Simulation summary

optB88-vdW//r²SCAN+rVV10 run on bare ruthenium(0001), H2O adsorbed on a full inhibitor layer of methanesulfonic acid (bound by MeSO3H → CH3SO3* + ½ H2; 5.7 per nm²), 1.57 nm² surface unit cell (remark: r2SCAN+rVV10 missed its lab check on layers' densities and losses; the reference surface relaxed to a lower form) finished: energy of molecular adsorption, with negative values meaning bound = -0.51 eV
ωB97M-V//r²SCAN+rVV10 run on F-terminated amorphous HfO2 (6.7 F nm⁻²), bis(cyclopentadienyl)ruthenium adsorbed, 1.19 nm² surface unit cell (remark: not checked against measurements; one patch of a glass that a learned potential made; the slab has a lower form) finished: energy of molecular adsorption, with negative values meaning bound = -1.21 eV
rev-vdW-DF2//r²SCAN+rVV10 run on bare tungsten(110), trichloro(cyclopentadienyl)hafnium adsorbed on a full inhibitor layer of aniline (bound by aniline → C6H6N* + ½ H2; 2.7 per nm²), less one molecule per cell,, 1.48 nm² surface unit cell (remark: not checked against measurements) finished: energy of molecular adsorption, with negative values meaning bound = -1.53 eV
r²SCAN+rVV10 run on bare TiN(100), bis(acetylacetonato)dioxomolybdenum adsorbed on a full inhibitor layer of aniline (bound by aniline → C6H6N* + ½ H2; 4.5 per nm²), less one molecule per cell,, 1.78 nm² cell (remark: not checked against measurements; it binds more strongly between the inhibitors; its electronic state is in doubt) finished: energy of molecular adsorption, with negative values meaning bound = -0.91 eV
rev-vdW-DF2//r²SCAN+rVV10 run on amorphous SiO2 with 4.1 OH per nm², (1,3-cyclohexadiene)(methylcyclopentadienyl)iridium adsorbed on a full inhibitor layer of (dimethylamino)trimethylsilane (bound by SiMe3(NMe2) + H* → SiC3H9* + C2H7N; 2.8 per nm²), 1.45 nm² cell (remark: not checked against measurements; one patch of a glass that a learned potential made; the slab has a lower form) finished: energy of molecular adsorption, with negative values meaning bound = -0.53 eV